DFT results

Ga₃Pt₄NiLa₂ [P4̄m2, tetragonal]
functional: DFT (r2SCAN)
colour CIELAB (L*): 79
colour CIELAB (a*): 3
colour CIELAB (b*): 10
colour CIELAB (C*): 10

InNb₆Si [Pm3̄, cubic]
functional: DFT (r2SCAN)
colour CIELAB (L*): 79
colour CIELAB (a*): 0.00
colour CIELAB (b*): 2
colour CIELAB (C*): 3

GaRu₃Nb₂ [P4/mmm, tetragonal]
functional: DFT (r2SCAN)
colour CIELAB (L*): 80
colour CIELAB (a*): 0.00
colour CIELAB (b*): 0.00
colour CIELAB (C*): 0.00

ordered Sr₀.₅Ca₀.₅Au₂Sn [R3̄m, rhombohedral]
functional: DFT (r2SCAN)
colour CIELAB (L*): 88
colour CIELAB (a*): -2
colour CIELAB (b*): 13
colour CIELAB (C*): 13

EuTiO3 [Pm-3m]
functional: DFT (r2SCAN)
colour CIELAB (L*): 40
colour CIELAB (a*): 3
colour CIELAB (b*): -11
colour CIELAB (C*): 11

Fe₄Ta₃Ti [P4/mmm, tetragonal]
functional: DFT (r2SCAN)
colour CIELAB (L*): 78
colour CIELAB (a*): 2
colour CIELAB (b*): 0.00
colour CIELAB (C*): 2

Cu₄Hf₃Si₄ [Immm, orthorhombic]
functional: DFT (r2SCAN)
colour CIELAB (L*): 76
colour CIELAB (a*): -1
colour CIELAB (b*): -3
colour CIELAB (C*): 3

Ir₃Co₂Ca₂B₄ [Fmmm, orthorhombic]
functional: DFT (r2SCAN)
colour CIELAB (L*): 75
colour CIELAB (a*): 1
colour CIELAB (b*): 2
colour CIELAB (C*): 2

AuY₂Ge₃ [Fmmm, orthorhombic]
functional: DFT (r2SCAN)
colour CIELAB (L*): 79
colour CIELAB (a*): -3
colour CIELAB (b*): 5
colour CIELAB (C*): 6

Ca₂B₅ [C2/c, monoclinic]
functional: DFT (r2SCAN)
colour CIELAB (L*): 67
colour CIELAB (a*): -2
colour CIELAB (b*): 3
colour CIELAB (C*): 4

Al₆Ag₃Ni [Pnnm, orthorhombic]
functional: DFT (r2SCAN)
colour CIELAB (L*): 85
colour CIELAB (a*): 0.00
colour CIELAB (b*): -1
colour CIELAB (C*): 1

InAgY [P6̄2m, hexagonal]
functional: DFT (r2SCAN)
colour CIELAB (L*): 77
colour CIELAB (a*): 4
colour CIELAB (b*): 5
colour CIELAB (C*): 6

Ga₄Re [Im3̄m, cubic]
functional: DFT (r2SCAN)
colour CIELAB (L*): 67
colour CIELAB (a*): -7
colour CIELAB (b*): -10
colour CIELAB (C*): 12

SnFe₄Ta [F4̄3m, cubic]
functional: DFT (r2SCAN)
colour CIELAB (L*): 80
colour CIELAB (a*): -2
colour CIELAB (b*): 5
colour CIELAB (C*): 5

BaMgPd [Cmcm]
functional: r2SCAN+rVV10
colour CIELAB (L*): 76
colour CIELAB (a*): 2
colour CIELAB (b*): 1
colour CIELAB (C*): 2

Cu₃GeS₄ [I4̄2m, tetragonal]
functional: DFT (r2SCAN)
colour CIELAB (L*): 55
colour CIELAB (a*): -7
colour CIELAB (b*): 6
colour CIELAB (C*): 9

Ga₄AuPd₃Sr₂ [P4̄m2, tetragonal]
functional: DFT (r2SCAN)
colour CIELAB (L*): 88
colour CIELAB (a*): -2
colour CIELAB (b*): 6
colour CIELAB (C*): 7

Ga₄Pd₁₃Y₆ [Im3̄m, cubic]
functional: DFT (r2SCAN)
colour CIELAB (L*): 75
colour CIELAB (a*): 6
colour CIELAB (b*): -1
colour CIELAB (C*): 6

AuCu₂Rh [P4/mmm, tetragonal]
functional: DFT (r2SCAN)
colour CIELAB (L*): 84
colour CIELAB (a*): -1
colour CIELAB (b*): 2
colour CIELAB (C*): 3

Sn₃Rh₄MgSr₂ [P4̄m2, tetragonal]
functional: DFT (r2SCAN)
colour CIELAB (L*): 79
colour CIELAB (a*): 2
colour CIELAB (b*): -1
colour CIELAB (C*): 2

NbPd2Pt2 [C2/m]
functional: DFT (r2SCAN)
colour CIELAB (L*): 82
colour CIELAB (a*): 1
colour CIELAB (b*): -3
colour CIELAB (C*): 3

Pt₂RhFe [P4/mmm, tetragonal]
functional: DFT (r2SCAN)
colour CIELAB (L*): 86
colour CIELAB (a*): 0.00
colour CIELAB (b*): 0.00
colour CIELAB (C*): 0.00

Ag₃CuLa₂ [Fmmm, orthorhombic]
functional: DFT (r2SCAN)
colour CIELAB (L*): 81
colour CIELAB (a*): 2
colour CIELAB (b*): 11
colour CIELAB (C*): 11

GaAuPdSc [F4̄3m, cubic]
functional: DFT (r2SCAN)
colour CIELAB (L*): 77
colour CIELAB (a*): 8
colour CIELAB (b*): 22
colour CIELAB (C*): 23

Zr6AgAs2 [P-62m]
functional: DFT (r2SCAN)
colour CIELAB (L*): 79
colour CIELAB (a*): -1
colour CIELAB (b*): 6
colour CIELAB (C*): 6

Ru₂CrV₅ [I4/mmm, tetragonal]
functional: DFT (r2SCAN)
colour CIELAB (L*): 81
colour CIELAB (a*): 0.00
colour CIELAB (b*): -1
colour CIELAB (C*): 1

gamma2-Zn₁₃Co
functional: DFT (r2SCAN)
colour CIELAB (L*): 86
colour CIELAB (a*): 0.00
colour CIELAB (b*): -2
colour CIELAB (C*): 2

Hf3TiZn2 [P4mm]
functional: DFT (r2SCAN)
colour CIELAB (L*): 78
colour CIELAB (a*): 0.00
colour CIELAB (b*): -2
colour CIELAB (C*): 2

Na [P6₃/mmc, hexagonal]
functional: DFT (r2SCAN)
colour CIELAB (L*): 98
colour CIELAB (a*): 0.00
colour CIELAB (b*): 0.00
colour CIELAB (C*): 0.00

Al₃Ga₄Mo₂ [C2/m, monoclinic]
functional: DFT (r2SCAN)
colour CIELAB (L*): 76
colour CIELAB (a*): -1
colour CIELAB (b*): -1
colour CIELAB (C*): 2

ReMgSr₂O₆ [C2/m, monoclinic]
functional: DFT (r2SCAN)
colour CIELAB (L*): 44
colour CIELAB (a*): 0.00
colour CIELAB (b*): -9
colour CIELAB (C*): 9

SnGa₂Ag₅ [Immm, orthorhombic]
functional: DFT (r2SCAN)
colour CIELAB (L*): 90
colour CIELAB (a*): -1
colour CIELAB (b*): 1
colour CIELAB (C*): 1